Task: estimate the r²SCAN+rVV10 result for a surface Ir atom (bonded to 9 Ir, and to Cl of the adsorbate; 1.2 Å below the adsorbate-free surface's top heavy atom; one of 2 alike) beside intact adsorbed NbCl5 on p(2×2)-O/Ir(111) (0.25 ML, fcc hollow) (coverage 0.98 per nm²) (remark: partly dissociated, with a bond stretched by over 18%; at best metastable, as a reacted form is lower; a bond of the surface opens).
Answer: smallest bonded Ir–Ir distance 2.68 Å, largest bonded Ir–Ir distance 2.75 Å and Ir–Cl(ads) bond length 2.37 Å